Computed values

r²SCAN+rVV10 predicts that cubic NaF (100) deposited on rock-salt KF (100) has a work of separation of 0.235 J/m², a shortest distance across of 2.38 Å and an interface dipole of 0.609 eV.